Relaxed structures from a DFT study of interstitial Al at the C core of the Lomer edge dislocation in SiC (F-43m)

They can include metastable forms and reference structures, such as a clean host or a free molecule. Learned potentials proposed many of the starting structures, and made any amorphous part.

The defect in the dipole's cell (AlC280Si280, charge -3), relaxed in r2SCAN:
561
Lattice="15.3561 -15.482 -1.5404 15.3562 15.482 1.5401 0 0 12.3218" pbc="T T T"
Si 15.428 -13.759 0
C 17.047 -12.693 0.001
C 14.101 -12.499 0
Si 15.769 -9.378 0
Si 18.84 -9.433 0
Si 12.738 -9.329 0
Si 9.723 -9.227 0
C 20.427 -8.355 -0.001
C 14.274 -8.274 0
C 17.322 -8.298 0
C 8.181 -8.212 0
C 11.263 -8.223 0
Si 6.647 -5.174 0
Si 9.72 -5.174 0
Si 12.724 -5.083 0
Si 15.712 -4.996 0
Si 18.79 -4.957 -0.001
Si 21.927 -4.903 0.007
Si 25.054 -4.874 0.015
C 8.184 -4.187 0
C 5.18 -4.067 0
C 11.187 -4.07 0
C 14.146 -3.917 0.001
C 17.184 -3.871 0.001
C 20.287 -3.81 0.001
C 26.749 -3.809 -0.007
C 23.459 -3.748 0.017
Si 7.051 -1.045 0
Si 9.34 -1.046 0
Si 4.221 -0.673 0
Si 12.184 -0.675 0
Si 1.218 -0.564 -0.002
Si 15.217 -0.579 0.001
Si 18.297 -0.514 0.002
Si 21.451 -0.378 0.003
Si 24.632 -0.88 0.077
C 15.212 -14.853 1.547
Si 17.166 -11.606 1.548
C 18.784 -10.55 1.544
C 12.683 -10.382 1.544
Si 8.182 -7.201 1.541
Si 11.265 -7.202 1.541
Si 14.28 -7.206 1.542
Si 17.32 -7.193 1.544
Si 20.417 -7.211 1.542
Si 23.519 -7.207 1.541
C 6.637 -6.189 1.541
C 9.726 -6.191 1.541
C 12.766 -6.132 1.541
C 15.773 -6.093 1.542
C 18.846 -6.082 1.543
C 21.95 -6.061 1.541
Si 8.189 -3.184 1.541
Si 5.261 -3.025 1.541
Si 11.119 -3.026 1.54
Si 14.015 -2.831 1.541
Si 17.033 -2.77 1.542
Si 26.879 -2.756 1.539
Si 20.111 -2.687 1.541
Si 23.231 -2.39 1.541
C 6.778 -2.056 1.541
C 9.601 -2.058 1.54
C 3.957 -1.756 1.541
C 12.426 -1.762 1.54
C 15.419 -1.671 1.541
C 18.46 -1.614 1.542
C 21.5 -1.478 1.541
C 25.642 -1.452 1.539
C 28.632 -1.516 1.539
Al 26.988 -0.191 1.539
Si 6.275 1.445 1.541
Si 10.134 1.436 1.54
Si 3.115 1.618 1.541
Si 13.308 1.597 1.54
Si 16.386 1.658 1.541
Si 19.398 1.753 1.541
Si 24.84 1.98 1.54
Si 27.907 2.023 1.54
Si 22.218 2.086 1.541
C 8.188 2.413 1.54
C 4.819 2.664 1.542
C 11.579 2.661 1.539
C 14.736 2.764 1.54
C 17.782 2.834 1.541
C 20.669 3.049 1.541
C 26.403 3.035 1.54
C 23.569 3.269 1.541
Si 6.622 5.955 1.54
Si 9.743 5.955 1.54
Si 12.887 6.046 1.539
Si 15.967 6.084 1.54
Si 18.98 6.153 1.541
Si 21.999 6.249 1.541
C 8.178 7.114 1.539
C 11.288 7.138 1.54
C 14.406 7.183 1.539
C 17.444 7.216 1.54
C 20.458 7.258 1.541
Si 18.998 10.402 1.54
Si 12.909 10.531 1.534
Si 15.998 10.501 1.542
C 14.519 11.641 1.547
C 17.575 11.575 1.54
Si 14.145 -11.5 1.569
C 15.713 -10.45 1.557
Si 24.633 -0.88 3.002
C 27.671 0.882 2.998
Si 15.37 -13.781 3.095
C 17.01 -12.704 3.086
C 13.967 -12.615 3.091
Si 15.766 -9.377 3.095
Si 18.836 -9.434 3.086
Si 12.732 -9.329 3.085
Si 9.721 -9.229 3.082
C 20.424 -8.356 3.085
C 14.271 -8.273 3.085
C 17.319 -8.297 3.089
C 8.18 -8.213 3.082
C 11.26 -8.222 3.083
Si 6.647 -5.174 3.082
Si 9.72 -5.174 3.082
Si 12.723 -5.082 3.082
Si 15.712 -4.995 3.083
Si 18.79 -4.956 3.085
Si 21.926 -4.903 3.075
Si 25.054 -4.874 3.065
C 8.183 -4.187 3.082
C 5.18 -4.067 3.082
C 11.186 -4.07 3.081
C 14.145 -3.916 3.082
C 17.183 -3.871 3.082
C 20.287 -3.809 3.082
C 26.748 -3.809 3.085
C 23.457 -3.747 3.064
Si 7.051 -1.045 3.081
Si 9.34 -1.046 3.081
Si 4.221 -0.672 3.081
Si 12.183 -0.675 3.081
Si 1.218 -0.564 3.083
Si 15.216 -0.579 3.081
Si 18.296 -0.513 3.081
Si 21.45 -0.377 3.079
Si 28.936 -0.423 3.135
C 5.929 0.381 3.081
C 10.47 0.376 3.08
C 2.864 0.531 3.08
C 13.557 0.517 3.08
C 16.629 0.578 3.081
C 19.7 0.678 3.086
C 24.277 0.965 3.072
C 22.626 1.076 3.071
Si 8.188 3.588 3.082
Si 4.931 3.772 3.084
Si 11.453 3.768 3.08
Si 14.585 3.856 3.081
Si 17.632 3.916 3.082
Si 20.589 4.087 3.084
Si 26.475 4.085 3.082
Si 23.548 4.247 3.077
C 6.604 4.791 3.083
C 9.772 4.79 3.08
C 12.955 4.929 3.08
C 16.048 4.997 3.081
C 19.037 5.103 3.083
C 22.014 5.239 3.079
C 25.068 5.252 3.081
Si 11.276 8.287 3.08
Si 14.395 8.292 3.08
Si 17.435 8.283 3.081
Si 20.455 8.279 3.081
C 9.722 9.442 3.08
C 12.859 9.412 3.08
C 15.939 9.404 3.08
C 18.952 9.354 3.081
Si 17.719 12.66 3.08
Si 14.681 12.755 3.08
C 16.322 13.832 3.081
C 15.086 -14.891 4.618
Si 14.092 -11.554 4.63
Si 17.142 -11.618 4.627
C 18.768 -10.557 4.625
C 15.677 -10.479 4.628
C 12.668 -10.391 4.62
Si 8.181 -7.201 4.622
Si 11.263 -7.202 4.623
Si 14.278 -7.205 4.624
Si 17.32 -7.192 4.627
Si 20.419 -7.21 4.626
Si 23.522 -7.203 4.621
C 6.637 -6.19 4.622
C 9.725 -6.19 4.622
C 12.765 -6.131 4.623
C 15.773 -6.092 4.624
C 18.848 -6.081 4.626
C 21.954 -6.053 4.626
Si 8.187 -3.182 4.622
Si 5.254 -3.023 4.622
Si 11.121 -3.024 4.622
Si 14.028 -2.83 4.621
Si 17.068 -2.769 4.621
Si 20.207 -2.684 4.62
Si 26.79 -2.654 4.6
Si 23.449 -2.597 4.602
C 6.773 -2.055 4.621
C 9.601 -2.057 4.622
C 3.942 -1.758 4.62
C 12.433 -1.762 4.62
C 15.441 -1.672 4.621
C 18.519 -1.616 4.62
C 28.548 -1.572 4.603
C 21.702 -1.497 4.625
Si 6.26 1.443 4.623
Si 10.134 1.435 4.621
Si 3.086 1.612 4.625
Si 13.31 1.596 4.621
Si 16.39 1.657 4.622
Si 19.401 1.75 4.623
Si 27.706 1.793 4.598
Si 24.827 1.997 4.594
Si 22.224 2.069 4.621
C 8.183 2.413 4.622
C 4.802 2.661 4.623
C 11.58 2.66 4.62
C 14.739 2.763 4.621
C 17.785 2.833 4.623
C 20.675 3.039 4.626
C 26.376 3.013 4.605
C 23.551 3.272 4.611
Si 6.62 5.954 4.623
Si 9.742 5.955 4.621
Si 12.887 6.046 4.62
Si 15.967 6.084 4.621
Si 18.98 6.153 4.623
Si 21.998 6.248 4.62
C 8.177 7.113 4.622
C 11.287 7.138 4.62
C 14.406 7.183 4.621
C 17.444 7.216 4.622
C 20.458 7.257 4.621
Si 18.998 10.402 4.622
Si 12.908 10.531 4.625
Si 15.998 10.501 4.618
C 14.519 11.642 4.613
C 17.575 11.575 4.62
C 25.205 -1.586 4.652
Si 25.491 -0.416 6.133
C 27.334 0.679 6.133
Si 15.325 -13.81 6.161
C 16.981 -12.718 6.162
C 13.921 -12.649 6.161
Si 15.754 -9.389 6.162
Si 18.831 -9.437 6.163
Si 12.727 -9.336 6.161
Si 9.721 -9.236 6.161
C 20.422 -8.359 6.163
C 14.265 -8.277 6.162
C 17.312 -8.303 6.163
C 8.181 -8.217 6.162
C 11.257 -8.226 6.161
Si 6.646 -5.173 6.162
Si 9.72 -5.172 6.162
Si 12.726 -5.079 6.162
Si 15.719 -4.992 6.162
Si 18.803 -4.951 6.163
Si 21.933 -4.9 6.166
Si 25.09 -4.875 6.157
C 8.182 -4.186 6.162
C 5.177 -4.066 6.162
C 11.187 -4.068 6.162
C 14.151 -3.914 6.162
C 17.197 -3.868 6.162
C 20.313 -3.804 6.163
C 26.739 -3.782 6.153
C 23.49 -3.729 6.168
Si 7.041 -1.042 6.162
Si 9.336 -1.043 6.161
Si 4.189 -0.674 6.161
Si 12.188 -0.676 6.161
Si 1.139 -0.573 6.161
Si 15.23 -0.581 6.162
Si 18.326 -0.518 6.161
Si 28.735 -0.502 6.16
Si 21.512 -0.386 6.159
C 5.907 0.378 6.161
C 10.472 0.375 6.16
C 2.814 0.522 6.161
C 13.565 0.515 6.16
C 16.646 0.574 6.161
C 19.736 0.667 6.162
C 22.702 1.044 6.156
C 24.343 1.033 6.16
Si 8.184 3.587 6.162
Si 4.918 3.769 6.164
Si 11.453 3.768 6.16
Si 14.586 3.855 6.161
Si 17.634 3.915 6.163
Si 20.591 4.084 6.164
Si 26.469 4.067 6.154
Si 23.541 4.245 6.154
C 6.597 4.788 6.163
C 9.771 4.789 6.161
C 12.956 4.929 6.16
C 16.05 4.996 6.162
C 19.039 5.101 6.164
C 22.011 5.24 6.159
C 25.066 5.242 6.158
Si 11.277 8.29 6.159
Si 14.394 8.292 6.162
Si 17.434 8.284 6.161
Si 20.455 8.279 6.162
C 12.86 9.411 6.162
C 15.937 9.406 6.159
C 18.952 9.354 6.162
C 9.724 9.453 6.157
Si 14.638 12.738 6.156
Si 17.7 12.661 6.162
C 16.288 13.823 6.157
C 15.086 -14.891 7.703
Si 14.092 -11.554 7.692
Si 17.142 -11.618 7.696
C 18.769 -10.557 7.7
C 15.677 -10.48 7.695
C 12.668 -10.392 7.702
Si 8.181 -7.201 7.701
Si 11.264 -7.201 7.7
Si 14.28 -7.204 7.699
Si 17.323 -7.191 7.699
Si 20.422 -7.212 7.701
Si 23.527 -7.206 7.701
C 6.636 -6.19 7.701
C 9.725 -6.19 7.701
C 12.766 -6.13 7.7
C 15.776 -6.09 7.701
C 18.854 -6.079 7.7
C 21.96 -6.057 7.701
Si 8.185 -3.181 7.702
Si 5.25 -3.021 7.702
Si 11.122 -3.023 7.701
Si 14.032 -2.829 7.702
Si 17.079 -2.769 7.702
Si 20.229 -2.684 7.702
Si 26.816 -2.667 7.7
Si 23.5 -2.572 7.702
C 6.77 -2.054 7.702
C 9.599 -2.056 7.702
C 3.934 -1.759 7.701
C 12.436 -1.763 7.701
C 15.448 -1.674 7.702
C 18.535 -1.618 7.702
C 28.528 -1.6 7.701
C 21.741 -1.495 7.702
C 25.3 -1.499 7.701
Si 6.248 1.441 7.702
Si 10.135 1.435 7.701
Si 3.062 1.606 7.702
Si 13.314 1.595 7.701
Si 16.397 1.653 7.702
Si 19.413 1.743 7.702
Si 27.646 1.747 7.701
Si 24.823 2.045 7.701
Si 22.237 2.057 7.702
C 8.181 2.413 7.701
C 4.789 2.658 7.703
C 11.582 2.66 7.7
C 14.742 2.762 7.701
C 17.793 2.829 7.702
C 20.685 3.031 7.702
C 26.374 3.026 7.701
C 23.536 3.288 7.702
Si 6.618 5.953 7.702
Si 9.743 5.955 7.701
Si 12.887 6.047 7.7
Si 15.967 6.085 7.702
Si 18.98 6.153 7.702
Si 21.999 6.245 7.702
C 8.178 7.113 7.701
C 11.287 7.139 7.7
C 14.406 7.184 7.701
C 17.443 7.217 7.701
C 20.458 7.256 7.702
Si 18.994 10.403 7.702
Si 12.896 10.545 7.698
Si 15.992 10.5 7.699
C 14.513 11.635 7.697
C 17.569 11.575 7.701
Si 15.37 -13.781 9.227
C 17.01 -12.704 9.238
C 13.967 -12.615 9.231
Si 15.766 -9.378 9.228
Si 18.837 -9.435 9.238
Si 12.733 -9.329 9.237
Si 9.721 -9.229 9.24
C 20.426 -8.358 9.239
C 14.271 -8.273 9.238
C 17.32 -8.298 9.234
C 8.18 -8.213 9.241
C 11.26 -8.223 9.239
Si 6.646 -5.173 9.241
Si 9.72 -5.173 9.241
Si 12.727 -5.081 9.241
Si 15.719 -4.993 9.241
Si 18.802 -4.952 9.241
Si 21.934 -4.901 9.237
Si 25.091 -4.875 9.245
C 8.183 -4.186 9.241
C 5.177 -4.067 9.241
C 11.188 -4.069 9.241
C 14.151 -3.916 9.242
C 17.197 -3.869 9.242
C 20.313 -3.805 9.241
C 26.739 -3.782 9.248
C 23.491 -3.73 9.235
Si 7.041 -1.042 9.242
Si 9.336 -1.043 9.242
Si 4.189 -0.674 9.242
Si 12.188 -0.676 9.242
Si 1.139 -0.573 9.242
Si 15.23 -0.581 9.242
Si 18.326 -0.519 9.244
Si 28.736 -0.502 9.241
Si 21.513 -0.386 9.245
C 5.907 0.378 9.243
C 10.472 0.375 9.241
C 2.814 0.522 9.243
C 13.565 0.514 9.241
C 16.646 0.574 9.242
C 19.736 0.667 9.243
C 22.702 1.044 9.247
C 24.343 1.033 9.243
Si 8.185 3.587 9.241
Si 4.919 3.768 9.241
Si 11.454 3.768 9.24
Si 14.587 3.855 9.24
Si 17.634 3.915 9.241
Si 20.591 4.084 9.24
Si 26.469 4.066 9.249
Si 23.541 4.245 9.25
C 6.598 4.788 9.241
C 9.771 4.79 9.241
C 12.956 4.929 9.24
C 16.05 4.996 9.24
C 19.039 5.101 9.24
C 22.011 5.24 9.245
C 25.066 5.242 9.244
Si 11.279 8.288 9.241
Si 14.391 8.296 9.241
Si 17.432 8.285 9.241
Si 20.455 8.279 9.242
C 12.855 9.419 9.241
C 15.936 9.406 9.241
C 18.951 9.355 9.242
C 9.729 9.451 9.241
Si 14.632 12.734 9.241
Si 17.692 12.662 9.241
C 16.273 13.819 9.241
Si 25.491 -0.416 9.268
C 27.334 0.679 9.268
C 25.204 -1.586 10.749
C 15.212 -14.853 10.775
Si 17.166 -11.606 10.775
Si 14.145 -11.5 10.753
C 18.784 -10.551 10.78
C 15.714 -10.45 10.766
C 12.683 -10.382 10.778
Si 8.182 -7.2 10.781
Si 11.266 -7.202 10.781
Si 14.281 -7.206 10.779
Si 17.322 -7.194 10.779
Si 20.421 -7.21 10.779
Si 23.524 -7.203 10.781
C 6.636 -6.189 10.781
C 9.727 -6.191 10.781
C 12.767 -6.132 10.781
C 15.775 -6.093 10.78
C 18.849 -6.083 10.779
C 21.955 -6.053 10.778
Si 8.187 -3.182 10.781
Si 5.254 -3.023 10.781
Si 11.122 -3.025 10.781
Si 14.028 -2.83 10.782
Si 17.069 -2.77 10.784
Si 20.207 -2.685 10.785
Si 26.79 -2.654 10.8
Si 23.45 -2.597 10.801
C 6.773 -2.055 10.782
C 9.601 -2.057 10.781
C 3.942 -1.758 10.783
C 12.434 -1.763 10.782
C 15.441 -1.673 10.783
C 18.519 -1.616 10.785
C 28.548 -1.572 10.798
C 21.702 -1.498 10.778
Si 6.26 1.443 10.781
Si 10.134 1.435 10.781
Si 3.086 1.612 10.779
Si 13.31 1.596 10.781
Si 16.39 1.656 10.781
Si 19.402 1.75 10.781
Si 27.707 1.792 10.803
Si 24.827 1.996 10.808
Si 22.225 2.068 10.782
C 8.184 2.413 10.78
C 4.802 2.661 10.782
C 11.58 2.66 10.78
C 14.739 2.763 10.78
C 17.786 2.832 10.78
C 20.675 3.039 10.778
C 26.376 3.012 10.797
C 23.551 3.272 10.792
Si 6.621 5.954 10.78
Si 9.744 5.955 10.781
Si 12.887 6.047 10.781
Si 15.967 6.085 10.78
Si 18.98 6.153 10.781
Si 21.998 6.248 10.784
C 8.18 7.114 10.781
C 11.288 7.139 10.781
C 14.406 7.184 10.78
C 17.443 7.217 10.781
C 20.457 7.257 10.782
Si 18.994 10.403 10.781
Si 12.897 10.545 10.783
Si 15.992 10.5 10.782
C 14.513 11.635 10.784
C 17.569 11.575 10.781
Si 28.937 -0.422 12.266
C 5.929 0.381 12.323
C 10.47 0.376 12.321
C 2.864 0.531 12.324
C 13.557 0.516 12.321
C 16.629 0.578 12.322
C 19.7 0.677 12.319
C 24.277 0.966 12.331
C 22.627 1.076 12.332
Si 8.189 3.588 12.321
Si 4.931 3.772 12.321
Si 11.454 3.768 12.321
Si 14.585 3.855 12.321
Si 17.632 3.916 12.321
Si 20.589 4.087 12.32
Si 26.475 4.085 12.32
Si 23.548 4.247 12.326
C 6.604 4.79 12.321
C 9.773 4.79 12.321
C 12.956 4.929 12.321
C 16.048 4.997 12.321
C 19.037 5.103 12.32
C 22.014 5.239 12.324
C 25.068 5.252 12.321
Si 11.277 8.289 12.323
Si 14.395 8.292 12.32
Si 17.434 8.284 12.322
Si 20.455 8.28 12.322
C 12.861 9.411 12.319
C 15.937 9.406 12.323
C 18.952 9.355 12.322
C 9.725 9.453 12.325
Si 14.638 12.738 12.325
Si 17.7 12.661 12.321
C 16.288 13.823 12.325
C 27.671 0.882 12.402
